First-principles data

Q: What does DFT (r2SCAN) give for a neutral Na vacancy in Na2MoO4 (Fd-3m) (28-atom cell)?
A: The cell spin magnetic moment is 1 Bohr magnetons and the maximum local spin moment is 0.109 Bohr magnetons.